According to PET-OMat-S (machine-learned potential), a neutral Pt vacancy in YRhPt [Imma] (36-atom cell, from the pure elements) has a formation energy E_f of 2.71 eV.